formula, space group, system, theory, remark, result
2H-AlN, -, "C substitutional on Al, q = 0, 1 unpaired e⁻, off-site C", r²SCAN, -, d(C–N) for the nearest N atom among the neighbours of C and of its original site 1.49 angstrom; C–N bond-stretching force constant (closest N atom among the neighbours of C and of its original site) 11.3 eV/Å²; distance r(C–N) for the 2nd to 3rd nearest of the N atoms adjacent to C or to its site before relaxation 1.50 angstrom; C–N bond-stretching force constant k (2nd–3rd closest N among the neighbours of C and of its original site) 10.5 eV/Å²; C–N distance (4th nearest N among the neighbors of C and of its original site) 2.69 angstrom; stretching constant k(C–N) for the 4th nearest N among atoms neighboring C or its starting site 0.6 eV/Å²
SiH2I2 adsorbed on bare NiAl(110), -, "coverage 1.08 per nm², intact", r2SCAN+rVV10, "this method missed its lab check; partly dissociated, with a bond stretched by over 18%", "adsorption energy, defined as E(adsorbate/surface) − E(surface) − E(free adsorbate) -2.18 eV"
4H-CSi, "P63mc, #186", "Ta substitutional on Si, 4H, Si(k) site, q = +1, defect concentration 1×10²⁰ cm⁻³, free-carrier scattering neglected", HSE06 (partly with r2SCAN force constants) + T-matrix and Boltzmann transport, "the same calculation in r2SCAN missed its lab check on dopants that give free carriers; the defect's scattering is probably a little low; from a small supercell, whose images affect the defect strongly", lattice thermal conductivity perpendicular to the c axis at 300 K 144 W/(m K); phonon thermal conductivity parallel to the c-axis at T = 300 K 125 W/(m K)
reaction of H2O with Si(OH)(SiH3)2(OSiH3) in water to give Si(OH)2(SiH3)(OSiH3) and SiH4, -, "undissociated solutes at 1 mol L⁻¹ in pure water, no explicit solvent molecules", r2SCAN-D4/SMD//B3LYP-D4, checked against only a few measurements, ΔG_rxn at 25 °C -122.4 kJ mol⁻¹
single Ir atom adsorbed on Si(111) with a monolayer of Cl (one atop each top-layer Si atom), -, -, transition-state theory on r2SCAN+rVV10, "this method missed its lab check on barriers; it lies within the top layers, so is no ordinary adatom; the saddle lies beneath the surface; may depend on the cell and k-mesh", jump rate per path along the easiest diffusion direction at 25 °C 640000 s⁻¹; jump rate per path along the easiest diffusion direction at 100 °C 1.3e+07 s⁻¹; jump rate per path along the easiest diffusion direction at 250 °C 4.1e+08 s⁻¹; jump rate per path along the easiest diffusion direction at 400 °C 2.8e+09 s⁻¹
amorphous Al2O3 between TiN(001) electrodes with 5.2 more O per nm², -, "O vacancy (1.9 Å into the amorphous Al2O3 from the electrode's outer plane; nearest its centre are Ti at 2.2 Å, Al at 2.3 Å and O at 2.5 Å) in a stack", PBEsol on r2SCAN geometries, "atoms' shifts narrowly missed their lab check; one small model of the interface; the stack has a lower, rebuilt form", "Al 2p ΔBE due to the defect (initial state, single atom, r = 2.8 Å from the defect centre) 0.50 eV; N 1s ΔBE due to the defect (initial state, single atom, r = 2.9 Å from the defect centre) 0.16 eV; N 1s ΔBE due to the defect (initial state, single atom, r = 3.0 Å from the defect centre) 0.15 eV; O 1s ΔBE due to the defect (initial state, single atom, r = 3.0 Å from the defect centre) 0.08 eV; O 1s ΔBE due to the defect (initial state, single atom, r = 3.1 Å from the defect centre) 0.32 eV; N 1s ΔBE due to the defect (initial state, single atom, r = 3.1 Å from the defect centre) 0.07 eV"
freestanding (110)-oriented monoclinic Hf0.5Zr0.5O2 (P21/c) thin film with a thickness of 10 cation layers, -, "Hf planes alternating with Zr planes, no capping or adsorbates", r2SCAN+rVV10, not checked against measurements, "out-of-plane distance between metal-ion layers 7 and 8, numbered from the termination with the higher vacuum level 1.442 angstrom; out-of-plane distance between metal-ion layers 8 and 9, numbered from the termination with the higher vacuum level 2.257 angstrom; out-of-plane distance between metal-ion layers 9 and 10, numbered from the termination with the higher vacuum level 1.271 angstrom"
As substituting for Si at the coincidence interface of B20 CoSi(001) with Ta-terminated WC-type TaN(0001), -, "substituting on the most open Si site, one solute atom per 1.54 nm², matched at 8:21 surface cells, rotated by 0°, TaN strained by -0.5% and -1.5%", r²SCAN, "not checked against measurements; an idealized interface, with no sites tried inside the TaN; the host has moments that may be an artifact; the interface was relaxed in a higher electronic state", segregation energy relative to a substitutional site in bulk CoSi (negative = favorable segregation) -0.63 eV
amorphous indium zinc oxide (1:5 In:Zn) with one O replaced by N, -, mean across sites, DD-PBE0, "a learned potential made the glass; not checked against measurements, and a related check on crystals missed; a single hole may be bound too weakly", (0/+1) charge transition level below the CBM 0.73 eV; (-1/0) charge transition level below the CBM 1.02 eV; (0/+1) charge transition level above the VBM 2.04 eV; (-1/0) charge transition level above the VBM 1.75 eV
Ru(0001) (clean surface), -, "Si atom (bonded to 3 Ru of the surface) of the adsorbed product of the step SiH2* → SiH* + H* (earlier: SiH4 dissociates at its bond to H, then the fragment gives H to the face), θ = 0.99 nm⁻²", r2SCAN on r2SCAN+rVV10 geometries, "one H had left the Si atom beforehand, which the equation doesn't show; the product may have lower forms", Bader charge on Si in the ground state 0.64 e; Bader charge of Si with the core hole (hole charge included) -0.08 e; change in adsorbate Bader electron population from the ground state to the core-hole state (overestimates electron transfer) 1.72
amorphous Si3N4 with 4.3×10¹⁴ cm⁻² NH2 and 4.3×10¹⁴ cm⁻² NH, -, "tetrakis(dimethylamido)hafnium adsorbed on a full inhibitor layer of acetylacetone (enol) (bound by Hacac + NH2* → C5H7O2* + NH3; 3.4 per nm²), less one molecule per cell,, 1.16 nm² of surface per supercell", r2SCAN+rVV10, not checked against measurements; one patch of a glass that a learned potential made; the slab has a lower form, "molecular adsorption energy, E(surface + molecule) − E(surface) − E(molecule) -1.08 eV"
Si (Fd-3m) doped with 0.781 at.% substitutional Sb (3.9×10²⁰ cm⁻³), -, "neutral dopants on a regular lattice, r2SCAN cell of the dopant-free crystal, SOC off", TASK on r2SCAN geometries, not checked against measurements, electron–dopant scattering potential (rms matrix element × cell volume) for states 0.58 Å⁻¹ apart and 0.04 eV from the band edge 16 eV Å³
gas-phase negative ion formation via e⁻ + PtO(OH)2 → Pt(OH)2⁻ + O, -, -, PBE0-D3(BJ)//ωB97X-D3(BJ), not checked against measurements, thermodynamic threshold energy at 0 K 0.62 eV
single H atom inserted into amorphous Ta2N, -, averaged over cells, r²SCAN, not checked against measurements; a learned potential made the glass, zero-point correction to the solution energy at the most stable site (from H2 gas) 0.07 eV; zero-point correction to the activation energy of permeation (from H2 gas) 0.05 eV; zero-point correction to the activation energy of diffusion -0.02 eV
"amorphous SiBCN (hydrogen content 8 at.%, cell composition Si28B24N54C8H10)", -, "reaction Si-C + H2 → Si-H + H-C of one molecule with one Si-C bond, single typical site: bond length 1.9 Å, Si under attack with 2 N and 2 C neighbors, departing C with 2 B and 2 Si neighbors and angles to the bond of 95°, 115° and 130°", transition-state theory on r2SCAN+rVV10, not checked against measurements; the glass is a bond-switching model; other bonds change too; no tunnelling or back reaction, "log10 of the attempt frequency in s⁻¹ at 25 °C, including the zero-point energy factor 14.1; log10 of the attempt frequency in s⁻¹ at 400 °C, including the zero-point energy factor 13.5; log10 of the attempt frequency in s⁻¹ at 900 °C, including the zero-point energy factor 13.3"
reaction Mo(C6H6)(CO)3(g) + 3/2 O2(g) → Mo(s) + C6H6(g) + 3 CO2(g), -, -, ωB97M(2) with measured sublimation enthalpies, the same calculation in ωB97M-V missed its lab check, reaction enthalpy at 298 K -7.59 eV